Calculated properties

Task: estimate the transition-state theory on HSE06-D3(BJ)//r2SCAN+rVV10 result for HfCl4 adsorbed on a full inhibitor layer of acetic acid (bound by AcOH + OH* → C2H3O2* + H2O; 3.4 per nm²), less one molecule per cell, on a-SiO<sub>2</sub> slab with 4.1 surface OH per nm² (A = 1.45 nm² per cell) (remark: not checked against measurements; one patch of a glass that a learned potential made; the slab has a lower form; with estimated vibrations).
Answer: Arrhenius activation energy of molecular desorption (250 °C) 1.24 eV, log10 of the rate constant of molecular desorption in s⁻¹ (150 °C) 3.0, log10 of the rate constant of molecular desorption in s⁻¹ (250 °C) 5.8 and log10 of the rate constant of molecular desorption in s⁻¹ (350 °C) 7.7